Computed values

Task: estimate the DFT-PBEsol result for AlSc2Ga2N5 (space group R-3m, #166).
Answer: harmonic mean of the directional hole effective masses 0.622 m_0, Hill shear modulus 132.8 GPa, Young's modulus (Voigt–Reuss–Hill average) 333.1 GPa, C11 448.9 GPa and C12 132.6 GPa

Task: estimate the DFT-r2SCAN result for ZrNb3O6 (space group R-3, #148).
Answer: harmonic mean of the directional hole effective masses 2.685 m_0

Q: What does PBEsol+D3(BJ) give for BeCaSSe (space group P3m1, #156)?
A: The harmonic mean of the directional hole effective masses is 1.108 m_0.

Task: estimate the r2SCAN+D3(BJ)-ATM result for Cs2Rb4OTe2 (space group C2/m, #12) (remark: doubtful).
Answer: harmonic mean of the directional hole effective masses 4.563 m_0

Q: What does DFT-PBEsol give for Ti3Pt3Pb2Si (space group P3m1)?
A: The harmonic mean of the directional hole effective masses is 0.692 m_0, the Hill shear modulus is 53.74 GPa, the Young's modulus (Voigt–Reuss–Hill average) is 143.6 GPa, the C11 is 223.8 GPa and the C12 is 110.7 GPa.

Q: What does DFT-r2SCAN give for Mg3Zn4S7 (space group R3m, #160)?
A: The harmonic mean of the directional hole effective masses is 0.620 m_0.

Q: What does DFT-r2SCAN give for RbK3Cu4O4 (space group Imm2) (remark: doubtful)?
A: The harmonic mean of the directional hole effective masses is 0.755 m_0.

Q: What does rMS-RPBEl give for Ga3Al3P4As2 (space group P3m1, #156)?
A: The harmonic mean of the directional hole effective masses is 0.276 m_0.

Q: What does DFT (LDA) give for MgLu2SnO6 (space group R-3) (remark: doubtful)?
A: The harmonic mean of the directional hole effective masses is 1.849 m_0.

Q: What does DFT-r2SCAN give for MgZnP (space group C2/m, #12)?
A: The harmonic mean of the directional hole effective masses is 0.320 m_0.

Q: What does DFT-HSE06 give for magnesium niobate (space group C2/m, #12)?
A: The harmonic mean of the directional hole effective masses is 2.342 m_0, the Hill shear modulus is 46.70 GPa, the Young's modulus (Voigt–Reuss–Hill average) is 123.5 GPa, the Poisson's ratio (Voigt–Reuss–Hill average) is 0.322, the longitudinal sound velocity vl (polycrystalline) is 6.240 km s⁻¹ and the transverse elastic wave velocity in the polycrystal is 3.196 km s⁻¹.

Task: estimate the AM05 result for MgHg2Zn2S5 (space group R3m).
Answer: harmonic mean of the directional hole effective masses 0.315 m_0